DFT results

[SevenNet-l3i5 (machine-learned potential)] RuBaO4 in I41/amd: formation energy per atom = -1.59 eV per atom